Computed values

[PBE] yavapaiite-type BaSnP₂O₈, +2.4% [001] uniaxial strain, lateral dimensions fixed: calculated smallest direct gap = 3.260 eV [experiment: unstrained BaSnP2O8 (C2/m): optical gap = 3.65 eV (UV absorption edge, UV-Vis absorption)]
[r2SCAN+rVV10] tetragonal Li₂BiSbO₆ (space group P4/m): calculated smallest direct gap = 0.787 eV
[PBEsol] trigonal ordered Ga₀.₇₅Al₀.₂₅As (space group P3m1), +1.5% axial strain in the [0001] direction: calculated smallest direct gap = 0.484 eV [experiment: Ga0.75Al0.25As (alloy, F-43m): band gap = 1.81 eV (film, 300 K, direct, reflectivity)]
[PBEsol] cubic sodium hexafluorogallate (space group Fm3̄m), with the lattice vectors of Na₃InF₆: calculated smallest direct gap = 4.938 eV